First-principles data

## rutile cell of 16 TiO2 formula units with substitution of 1 La for Ti and 1 Cl for O, lowest in energy of the arrangements tried, relaxed to σij = 0, P1 space group, indexed on the ideal rutile cell with a ≤ b
LDA results
remark: not checked against measurements; the rutile cell can't hold a distortion that may lower it; functionals disagree on whether it's polar; the cell is polar, so this may be a frozen ferroelectric's response; undoped rutile TiO2 comes out much too soft; includes local shifts around the defects
formal-charge ionic polarization: 24.9 μC/cm2

## perovskite BaTiO3 with 1 Zn for Ti and 2 La for Ba in 8 formula units, lowest arrangement found, stress-free, space group Cm, pseudocubic axes a ≤ b ≤ c
r²SCAN+rVV10 results
remark: not checked against measurements; the cell is polar, so this may be a frozen ferroelectric's response; includes local shifts around the defects
formal-charge ionic polarization: 19.8 μC/cm2